Q: What does transition-state theory on optB88-vdW//r²SCAN+rVV10 give for the reaction O-H* + WCl5 → O-WCl4* + HCl on amorphous SiO2 surface with an OH density of 4.1 nm⁻² (1.45 nm² cell, gas at 10 Pa) (remark: r2SCAN+rVV10 missed its lab check on sticking probabilities; a lower path may exist; one patch of a glass that a learned potential made; the saddle may be that of another motion; the slab has a lower form)?
A: The log10 of the site-normalised net rate (s⁻¹) at 150 °C, parallel reactions not considered is 4.1, the log10 of the site-normalised net rate (s⁻¹) at 250 °C, parallel reactions not considered is 4.0, the log10 of the site-normalised net rate (s⁻¹) at 350 °C, parallel reactions not considered is 3.6 and the log10 of the site-normalised net rate (s⁻¹) at 450 °C, parallel reactions not considered is 3.1.

Task: estimate the transition-state theory on optB88-vdW//r²SCAN+rVV10 result for the reaction N-H* + HfCpCl3 → N-Hf(C5H5)Cl2* + HCl (HfCpCl3 = trichloro(cyclopentadienyl)hafnium) at a full inhibitor layer of acetic acid (bound by AcOH + NH2* → C2H3O2* + NH3; 4.3 per nm²), less one molecule per cell, on amorphous Si3N4 with 4.3 NH2 and 4.3 NH per nm² (1.16 nm² cell, gas at 10 Pa) (remark: not checked against measurements; its edge-sharing tetrahedra may be unusually reactive; one patch of a glass that a learned potential made; the slab has a lower form; with estimated vibrations).
Answer: log10 of the site-normalised net rate (s⁻¹) at 150 °C, parallel reactions not considered -8.1, log10 of the site-normalised net rate (s⁻¹) at 250 °C, parallel reactions not considered -5.2 and log10 of the site-normalised net rate (s⁻¹) at 350 °C, parallel reactions not considered -4.8

Q: What does transition-state theory on r²SCAN+rVV10 give for the reaction Ru(dmpd)2 → C14H21Ru* + H* (by C-H scission; Ru(dmpd)2 = bis(2,4-dimethylpentadienyl)ruthenium) at a full inhibitor layer of bis(dimethylamino)dimethylsilane (bound by SiMe2(NMe2)2 → SiC6H17N2* + ½ H2; 1.9 per nm²) on Ru(0001) (clean surface) (1.57 nm² cell, gas at 10 Pa) (remark: not checked against measurements; a product has no bond to the surface, and might desorb; assumes that the H is carried off; the inhibitors move aside, over an unknown barrier; with estimated vibrations)?
A: The log10 of the site-normalised net rate (s⁻¹) at 150 °C, parallel reactions not considered is -16.5, the log10 of the site-normalised net rate (s⁻¹) at 250 °C, parallel reactions not considered is -13.9 and the log10 of the site-normalised net rate (s⁻¹) at 350 °C, parallel reactions not considered is -12.1.